Calculated properties

Q: What does r2SCAN meta-GGA give for trigonal Ni₂CaP₂ [P-3m1]?
A: The nearest-neighbour Ni–P distance is 2.19 Å and the nearest-neighbour Ca–P distance is 2.89 Å.

Task: estimate the r2SCAN meta-GGA result for monoclinic Zn₃K₂F₈ [C2/m].
Answer: nearest-neighbour Zn–F distance 2.00 Å and nearest-neighbour K–F distance 2.56 Å

Q: What does r2SCAN meta-GGA give for Cs2W(O2)4 [P21/c]?
A: The distance between nearest oxygen atoms is 1.48 Å, the nearest-neighbour W–O distance is 1.95 Å and the nearest-neighbour Cs–O distance is 3.01 Å.

Q: What does r²SCAN+rVV10 give for monoclinic CdCe₃K₃S₈ [C2/m]?
A: The nearest-neighbour Cd–S distance is 2.73 Å, the nearest-neighbour Ce–S distance is 2.74 Å and the nearest-neighbour K–S distance is 3.20 Å.

Q: What does r2SCAN meta-GGA give for Sr2CaIrO6 [P21/c]?
A: The nearest-neighbour Ir–O distance is 1.93 Å, the nearest-neighbour Ca–O distance is 2.27 Å and the nearest-neighbour Sr–O distance is 2.52 Å.

Q: What does r2SCAN meta-GGA give for rhombohedral AgLaO₂ [R-3m]?
A: The nearest-neighbour Ag–O distance is 2.04 Å and the nearest-neighbour La–O distance is 2.44 Å.

Task: estimate the r2SCAN meta-GGA result for MgZn2Ga8 [C2/m].
Answer: distance between nearest gallium atoms 2.66 Å, distance between nearest zinc atoms 2.72 Å, nearest-neighbour Zn–Ga distance 2.76 Å and nearest-neighbour Mg–Ga distance 2.88 Å

Q: What does r2SCAN meta-GGA give for tetragonal InRh₄Ca₂Sb₃ [P-4m2]?
A: The nearest-neighbour Rh–Sb distance is 2.54 Å, the nearest-neighbour Rh–In distance is 2.66 Å and the nearest-neighbour Ca–Rh distance is 3.33 Å.

Q: What does r²SCAN+U give for orthorhombic PuAg₂F₆ [Immm]?
A: The nearest-neighbour Pu–F distance is 2.21 Å and the nearest-neighbour Ag–F distance is 2.51 Å.

Q: What does r2SCAN meta-GGA give for HoTm2YN4 [P2/m]?
A: The nearest-neighbour Tm–N distance is 2.40 Å, the nearest-neighbour Ho–N distance is 2.42 Å and the nearest-neighbour Y–N distance is 2.43 Å.

Task: estimate the r2SCAN meta-GGA result for cubic TiLa₂Ge₆ [Fm-3m].
Answer: nearest-neighbour Ti–Ge distance 2.62 Å and nearest-neighbour La–Ge distance 3.23 Å

Q: What does r2SCAN meta-GGA give for monoclinic ZnBa₈Ge₂ [C2/m]?
A: The nearest-neighbour Ba–Ge distance is 3.29 Å and the nearest-neighbour Ba–Zn distance is 3.46 Å.

Q: What does r²SCAN+rVV10 give for triclinic C₂₈H₄₆Mn [P-1]?
A: The nearest-neighbour C–H distance is 1.08 Å, the distance between nearest carbon atoms is 1.42 Å and the nearest-neighbour Mn–C distance is 2.08 Å.

Task: estimate the r2SCAN meta-GGA result for tetragonal Ni₂Nb₂Ti₂C [I-4m2].
Answer: nearest-neighbour Ti–C distance 2.12 Å, nearest-neighbour Nb–C distance 2.14 Å and nearest-neighbour Ti–Ni distance 2.46 Å

Task: estimate the r2SCAN meta-GGA result for monoclinic Mo₃Nb₆Ti [P2₁/m].
Answer: nearest-neighbour Nb–Mo distance 2.74 Å, distance between nearest niobium atoms 2.80 Å and nearest-neighbour Ti–Nb distance 2.83 Å

Task: estimate the r2SCAN meta-GGA result for triclinic K₂CdO₁₀Se₂ [P-1].
Answer: distance between nearest oxygen atoms 1.20 Å, nearest-neighbour Se–O distance 1.63 Å, nearest-neighbour Cd–O distance 2.26 Å and nearest-neighbour K–O distance 2.75 Å